First-principles data

Q: What does HSE06 hybrid DFT give for a Ga dangling bond (backed by three N) with added NH2 near the interface of Al2O3 on Al0.25Ga0.75N(0001) (interface 1 (Al₂O₃ on Ga-polar Al₀.₂₅Ga₀.₇₅N(0001)), 0.8 Å into the Al₀.₂₅Ga₀.₇₅N) (remark: one site in one model; the passivant also bonds to other atoms; its depth differs with its charge)?
A: The total spin magnetic moment (q = 0) is 0.00 Bohr magnetons.

Q: What does harmonic transition-state theory on optB88-vdW//rev-vdW-DF2 give for the reaction Rh(acac)(cod)* → Rh(cyclo[CCH2CH2CHCHCH2CH2CH])(acac)* + H* on Rh(211) precovered with 7.9 NH per nm² (1.78 nm² cell, acac: acetylacetonate, cod: 1,5-cyclooctadiene) (remark: the same calculation in rev-vdW-DF2 missed its lab check on clean surfaces' barriers; the surface itself rearranges; the layer rearranges into a higher form than its reference, and a lower one may exist; any barrier to entering the layer is left out; may be too fast, as any rise to the separated fragments isn't counted)?
A: The log10 of the reactive sticking coefficient at 300 °C, neglecting site blocking by the layer is -2.7.

Task: estimate the DFT-LDA result for antipolar orthorhombic (Pbca) Hf₀.₅Zr₀.₅O₂ co-doped with 12.5 cat.% La and 6.25 cat.% W (zero external stress, random alloy modelled by one Hf₁₃Zr₁₃La₄W₂O₆₄ SQS) (remark: not checked against measurements).
Answer: energy relative to the polar orthorhombic Pca2_1 phase 0.0 meV per formula unit

Q: What does ωB97X-D3(BJ) give for gaseous RhH(hfac)I(CO)2 (hfac: hexafluoroacetylacetonate)?
A: The dipole moment is 4.20 D.

Task: estimate the DD-r2SCAN result for a nearest-neighbor v_O–Hᵢ pair in HZO [Pc] (at an O site coordinated by 2 Hf and 2 Zr (mean distance 2.19 Å), magnetic moment 0 μB in charge state -1 and 1 μB in charge state -2, metastable configuration in charge state -2) (remark: from an extrapolated curve; such barriers missed their lab check, and real ones can be far lower).
Answer: classical electron-capture energy barrier from the crossing of the configuration-coordinate curves, initial charge -1 0.01 eV and activation barrier for capture of an electron at charge -1, Marcus model 0.01 eV

Q: What does PBE0-D3(BJ) on r2SCAN+rVV10 geometries give for the reaction Si-O + HBr → Si-Br + H-O of one molecule with one Si-O bond in SiCO glass without hydrogen (carbon content 9 at.%, represented by Si₄₂C₁₀O₆₄) (one representative site, d(Si–O) = 1.63 Å, ∠Si–O–Si = 134°, attacked Si bound to 4 O, leaving O to 2 Si) (remark: the glass is a bond-switching model)?
A: The computed supercell bandgap at the Γ point prior to insertion of the molecule is 7.16 eV and the computed supercell band gap at Γ with the unreacted molecule nearby is 6.87 eV.

Task: estimate the r2SCAN+rVV10 result for the reaction Ga-O + CH3OH → Ga-OCH3 + H-O of one molecule with one Ga-O bond in vitreous InGaZnO₄ (Ga–O scission at a site chosen as representative, 2.01 Å bond, target Ga bound to 5 O, leaving-group O shared by 2 Ga and 2 Zn at 89°, 106° and 126° to the cleaved bond) (remark: a learned potential made the glass; other bonds change too; the molecule falls apart with no barrier; includes a lasting rearrangement of the glass).
Answer: ZPE correction to the reaction energy (from the gas-phase molecule and pristine glass) 0.08 eV

Task: estimate the harmonic transition-state theory on rev-vdW-DF2 result for SiH₃Cl* → SiH₃* + Cl* on F-precovered, Si-terminated NbSi₂(101̄2) (16.3 F/nm²) (slab cell with a surface area of 1.53 nm²) (remark: this method missed its lab check on clean surfaces' barriers; the surface itself rearranges; an adsorbed state may be short-lived; it may split as it lands; the layer has a lower arrangement that the search missed; the barrier may be too high, as the path starts above the reactants' lowest state; the saddle has no imaginary mode on a rigid slab; the layer rearranges into a higher form than its reference, and a lower one may exist; may include a further rebuilding of the surface).
Answer: log10 of the forward rate coefficient in s⁻¹ at 200 °C -26.2, log10 of the forward rate coefficient in s⁻¹ at 300 °C -19.9 and log10 of the forward rate coefficient in s⁻¹ at 400 °C -15.4

Task: estimate the LC-ωPBE-D3(BJ)/SMD//B3LYP-D4 result for cleavage of the Si–O bond in Si(OSiH₃)₂(CH₃)-OSiH₃, a molecular model of low-k organosilicate glass, by aqueous H₃PO₄ + H₃O⁺ (with 3 extra waters treated explicitly, 1 mol L⁻¹ preassembled etchant, direct pathway involving no adduct) (remark: this method missed its lab check).
Answer: Δ‡G at 25 °C (greatest increase from the reactants or any preceding local minimum) 73.4 kJ mol⁻¹ and common logarithm of the transition-state theory (TST) rate per bond per second with 1 molar pre-associated etchant at 25 °C -0.1

Q: What does rev-vdW-DF2 give for the band of the O-H stretch of OH bonded to Si (one mode per cell) at the reacting site after the step O-MoOCl3* + H2S → O-MoOCl2(SH)* + HCl (earlier: MoOCl4 binds at O-H and loses Cl as HCl) on (101)-oriented alpha-cristobalite SiO₂ with 4.9 Q3 Si-OH surface sites per nm² (1.6 nm² per periodic cell) (remark: such values missed their lab check in r2SCAN+rVV10; the product may have lower forms)?
A: The harmonic vibrational frequency is 3681 cm⁻¹.

Q: What does r2SCAN+rVV10 give for the etch step (*Si)GeCl3 + *Si-Cl → *Si-*Si + GeCl4(g), where the two that stay were already bonded before the step (GeCl4 leaving, with a neighbour's Cl; once the site has reacted with 2 HCl) on Si₀.₅Ge₀.₅(100)(2×1) with two Cl per dimer (one on each atom) (scission of the 2.45 Å bond at the Ge with starting bonds Ge-Cl 2.15, 2.16, 2.16 Å and Ge-Si 2.45 Å, in-plane cell area 1.22 nm²) (remark: includes the strain of a crowded layer; may include the relief of strain in an etched pit; one random arrangement of the alloy)?
A: The outward surface dipole change per cell from before to after the step, with any gas-phase product removed is 0.04 e Å.

Q: What does PBEsol on HSE06 geometries give for Hf on Y's site next to interstitial H in cubic Y2O3 [Ia-3] (charge -1, spin 1/2, on the Y site with 6 O at a mean 2.28 Å, about C1 symmetry, nucleus: Y with 6 O at 2.25 to 2.38 Å, 3.8 Å from the atom with the most spin) (remark: hardly checked against measurements for such a metal; the orbital term is left out, and may be large; the isotropic part lacks core polarization)?
A: The isotropic part of the ⁸⁹Y hyperfine tensor is -32.7 MHz and the Y-89 axial HFCC b (A∥ = a_iso + 2b) is -3.00 MHz.

Task: estimate the r2SCAN ΔSCF on r2SCAN+rVV10 geometries result for a V atom (in Cl2OV; bonded to O and 2 Cl, and to Si of the surface) of the adsorbed product of the step Si-H* + VOCl3 → Si-VOCl2* + HCl on Si(100)-(2×1), with one H on each dimer atom (coverage 0.85 per nm²) (remark: its lab check passed, but had no case like this; its calibration, in a metal, may not carry over; the product may have lower forms; less sure, as electrons probably drifted into a level that the hole pulls down; less sure for a transition metal in a compound).
Answer: V 2p3/2 BE (vs. E_vac of the adsorbate-free surface, one-point calibration to experiment) 519.79 eV

Task: estimate the binary-encounter-Bethe (BEB) theory on Hartree-Fock orbitals with an ωB97M-V threshold result for gaseous Mn(OH)(Me-amd) (name: (N,N'-dimethylacetamidinato)(hydroxo)manganese) (remark: not checked against measurements; its ionization threshold is unsure).
Answer: total electron-impact ionization cross section Q_ion(50 eV) 16.9 Å², total electron-impact ionization cross section Q_ion(70 eV) 18.4 Å², total electron-impact ionization cross section Q_ion(100 eV) 18.5 Å², total electron-impact ionization cross section Q_ion(200 eV) 15.4 Å², total electron-impact ionization cross section Q_ion(500 eV) 9.42 Å² and total electron-impact ionization cross section Q_ion(1000 eV) 5.82 Å²

Task: estimate the HSE06-D3(BJ)//r2SCAN+rVV10 result for the etch step *Ga + *NH2 + HF(g) + H2O(g) → *Ga-F + H2O(g) + NH3(g) (HF turning NH2 into NH3, with H2O as the proton's relay) on NH₂/H-terminated GaN(101̄0) (one NH₂ per surface Ga, one H per surface N) (A_cell = 0.99 nm²).
Answer: computed thin-slab bandgap (before the etch step, surface states included) 3.57 eV, E_HOMO (slab, before reaction, vs. vacuum) -5.74 eV, energy of the lowest unoccupied state of the initial slab, referenced to vacuum -2.17 eV, computed HOMO–LUMO gap of the thin slab after the step (including surface states, any gaseous product removed) 3.57 eV, highest occupied energy level of the slab relative to vacuum after the reaction step and removal of any gaseous product -6.01 eV and slab LUMO energy vs. vacuum after reaction, with any gas-phase product removed -2.43 eV

Task: estimate the r2SCAN meta-GGA result for an O vacancy with added 2 H near the interface of SiO2 on the polar faces of 4H-SiC (0.7 Å into the amorphous SiO₂ from interface 2, the C face (0001̄) of 4H-SiC against SiO₂) (remark: one site in one model; not checked against measurements).
Answer: energy of the passivation reaction with atoms taken from or returned to H₂ molecules, for a Fermi level in the middle of the 4H-SiC band gap (negative when exothermic) -1.98 eV